DFT results

* Fe5Si (No. 65): DFT-PBEsol (remark: doubtful: it relaxed to a cell whose proportions differ from the given one's by over 8%) DOS near E_F (about ±0.2 eV) 0.807 states/eV per atom, spin polarization near E_F 20.21 %, arithmetic mean of the Voigt and Reuss shear moduli 114.9 GPa, aggregate Young's modulus Y (VRH) 297.1 GPa, largest local spin magnetic moment μ_spin 2.257 Bohr magnetons, ν (Hill average) 0.293